Simulation summary

Task: estimate the DFT-PBEsol result for the band of the Ta-O stretch of OH bonded to Ta (mixed with the bend of OH bonded to Ta; the higher in wavenumber of 2 such; one mode per cell) at the reacting site before the step Ta-O-H* + HfCl4 → Ta-O-HfCl3* + HCl (earlier: TaCl5 binds at O-H and loses Cl as HCl, then H2O replaces the grafted group's Cl with OH, releasing HCl (four times)) on alpha-cristobalite SiO2 (101) surface carrying 4.9 × 10¹⁴ single silanols/cm² (1.6 nm² surface cell) (remark: not checked against measurements).
Answer: infrared intensity (per cell, field normal to the surface) 39 km/mol